DFT results

When Cs2RbTl3I6 (C2/m) (-1.2% biaxial strain in the (001) plane) is calculated with HSE, the volume is 50.2 Å³/atom. We ran GGA-PBEsol on Cd4ZnSe3STe (No. 5) (40% unlike-species pairs, C2 ordering) (remark: doubtful: it relaxed to a cell whose proportions differ from the given one's by over 8%) and found that its volume is 27.3 Å³/atom. When WPd3 (No. 223) is calculated with GGA-PBEsol, the volume is 14.9 Å³/atom. We ran GGA-PBEsol on Y2Rh6Al3B (No. 187) and found that its volume is 15.7 Å³/atom.